{"formula": "Si₂N₂O", "case": "PKA on the Si sublattice, sinoite structure, axes c < b < a, bonded to 3 N and 1 O, 200-atom cell at 0 K, kicked about 3° off the line of one of its bonds, towards that neighbour, 3° from pointing at a bonded neighbour, 97° from the c axis, on a line that passes 0.1 Å from the O atom 1.6 Å ahead, one trajectory after a recoil of 32.6 eV", "xc": "PBEsol on r2SCAN geometries", "remark": "not checked against measurements", "stored energy of the relaxed damage [eV]": 6.72}